First-principles data

Calculations on F on C's site next to Ga on Si's site in 4H-SiC (space group P63mc) (4H polytype, charge +2, on the Si site with 4 C at 1.89 to 1.90 Å and the C site with 4 Si at 1.89 Å) with r2SCAN (remark: such values missed their lab check) yield an initial-state C 1s core-level binding-energy shift relative to the perfect crystal (single atom 3.9 Å from the defect center, lower value of the 2 inequivalent sites at that distance) of 0.94 eV, an initial-state ΔEB(C 1s) w.r.t. perfect crystal (one atom at r = 3.9 Å from defect center, higher-valued of 2 site types at this r) of 1.02 eV and an initial-state chemical shift of the carbon 1s binding energy for one atom 4.0 Å from the centre of the defect, referenced to the perfect lattice of 1.08 eV.